Computed values

LDA predicts that a neutral Y vacancy in rock-salt YAs (space group Fm-3m) (32-atom cell, Y-rich) (remark: doubtful: it includes the strain energy of another functional's geometry) has a formation enthalpy of 6.58 eV.